Simulation summary

[SevenNet-l3i5 (machine-learned potential)] hexagonal TaMoS2Te2 [P-6m2, no. 187], Nb_Ta, on 1 of 4 sublattice sites (remark: doubtful: it includes the strain energy of another functional's geometry): substitutional energy = -0.3 eV
[PBEsol] rock-salt TiC, Ta_Ti, on 1 of 16 sublattice sites: substitutional energy = 0.0 eV
[PET-OMat-S (machine-learned potential)] B1 SiC, B_C, on 1 of 27 sublattice sites: substitutional energy = 1.1 eV
[PBEsol] trigonal WMo3N4 [P-3m1, no. 164], C_N (next to 3 Mo and 3 W), on 1 of 16 sublattice sites: substitutional energy = 0.4 eV
[PBE] orthorhombic InGaAs2 [Amm2, no. 38], Hg_Ga (site 1 of 2), on 1 of 8 sublattice sites: substitutional energy = 1.4 eV
[PET-OMat-S (machine-learned potential)] tetragonal Pd5InAs [P4/mmm, no. 123], Pt_Pd (12-fold site), on 1 of 20 sublattice sites: substitutional energy = 0.2 eV
[MACE-MPA-0 (machine-learned potential)] A15 V3Si [Pm-3n], Fe substituting for V, 1 in 24: substitutional energy = 0.0 eV
[PBEsol] rhombohedral NaLiGeTeO6 [R3, no. 146], Sn_Ge, on 1 of 4 sublattice sites: substitutional energy = 0.4 eV
[MACE-MPA-0+D3(BJ) (machine-learned potential)] hexagonal InTe [P6_3/mmc, no. 194], Pb_In, on 1 of 16 sublattice sites: substitutional energy = 0.7 eV
[PET-OMat-S (machine-learned potential)] orthorhombic GeSi5 [Pmma, no. 51], P_Si (site 2 of 5), on 1 of 40 sublattice sites: substitutional energy = 0.1 eV
[vdW-DF-cx] rhombohedral MgSiN2 [R-3m, no. 166], Au_Mg, on 1 of 7 sublattice sites (remark: doubtful: it includes the strain energy of another functional's geometry): substitutional energy = 6.6 eV
[r2SCAN] rhombohedral Au5Sn [R32, no. 155], Cd_Sn, on 1 of 4 sublattice sites (remark: doubtful: it includes the strain energy of another functional's geometry): substitutional energy = -0.3 eV
[PBEsol] trigonal NbSi2 [P3_112, no. 151], Zr_Nb, on 1 of 9 sublattice sites: substitutional energy = 0.1 eV
[SevenNet-l3i5 (machine-learned potential)] orthorhombic Pd6Au3In2Bi [Fmmm, no. 69], Mg_Au (next to 4 Bi and 8 Pd), on 1 of 6 sublattice sites: substitutional energy = -0.8 eV
[PBE] hexagonal Ta3AlC2 [P6_3/mmc, no. 194], B_C, on 1 of 16 sublattice sites: substitutional energy = 0.2 eV
[PBE] trigonal Ga5AlAs6 [P3m1, no. 156], In_Ga (site 3 of 5), on 1 of 20 sublattice sites (remark: doubtful: it includes the strain energy of another functional's geometry): substitutional energy = 0.4 eV
[AM05] trigonal InAl2N3 [P3m1, no. 156], Cd_Al (site 2 of 4), on 1 of 12 sublattice sites (remark: doubtful: it includes the strain energy of another functional's geometry): substitutional energy = 4.9 eV
[PBEsol] rhombohedral ScInN2 [R-3m, no. 166], Mg_In, +1.6% biaxial strain in the (0001) plane (cubic {111}), 1 in 7 substituted: substitutional energy = -1.0 eV
[PET-MAD-S 1.6 (machine-learned potential)] ZrTa5C6 [P-3m1], Se substituting for C (site 1 of 3), 1 in 24: substitutional energy = 2.3 eV
[LDA] C49 ZrSi2, Zn_Si (next to 4 Si and 4 Zr), +1.2% biaxial strain in the (001) plane, 1/20 doping (remark: doubtful: it includes the strain energy of another functional's geometry): substitutional energy = 0.4 eV
[PBE] InAlO3 [R32], Zn substituting for Al, 1 in 8: substitutional energy = 5.5 eV
[PBE] tetragonal Mg3ZnO4 [P4/mmm, no. 123], Al_Zn, on 1 of 4 sublattice sites: substitutional energy = -1.4 eV
[LAK] trigonal Al2NP [P3m1, no. 156], S_N, on 1 of 9 sublattice sites (remark: doubtful: it includes the strain energy of another functional's geometry): substitutional energy = 0.4 eV
[MACE-MPA-0 (machine-learned potential)] tetragonal GaB2P3 [I-4m2, no. 119], Ge_P (next to 2 B), on 1 of 15 sublattice sites: substitutional energy = 0.9 eV
[MACE-MPA-0 (machine-learned potential)] monoclinic CdHgSTe [P2, no. 3], Bi_Te (next to 2 Cd and 2 Hg), on 1 of 6 sublattice sites: substitutional energy = 0.7 eV
[LDA] WMoS2Te2 [P-6m2], Nb substituting for Mo, 1 in 4 (remark: doubtful: it includes the strain energy of another functional's geometry): substitutional energy = -1.3 eV
[MACE-MPA-0 (machine-learned potential)] hexagonal MoVS4 [P-6m2, no. 187], Sb_S (next to 3 Mo), on 1 of 16 sublattice sites (remark: doubtful: it includes the strain energy of another functional's geometry): substitutional energy = 1.8 eV
[PBE] trigonal Cd4SeTe3 [P3m1, no. 156], S_Te (site 1 of 3), on 1 of 12 sublattice sites: substitutional energy = -0.2 eV
[PET-OMat-S (machine-learned potential)] orthorhombic LaTaN2O [Fmmm, no. 69], Se_N (6-fold site), on 1 of 12 sublattice sites: substitutional energy = 2.4 eV
[r2SCAN] monoclinic SnSi3 [C2/m, no. 12], As_Sn, on 1 of 8 sublattice sites (remark: doubtful: it includes the strain energy of another functional's geometry): substitutional energy = -0.5 eV
[PBEsol] tetragonal Co2ZrSi2 [I4/mmm, no. 139], Ga_Si, on 1 of 10 sublattice sites: substitutional energy = 1.3 eV
[PET-OMat-S (machine-learned potential)] trigonal InSb [P3m1, no. 156], Ga_In, on 1 of 18 sublattice sites: substitutional energy = 0.0 eV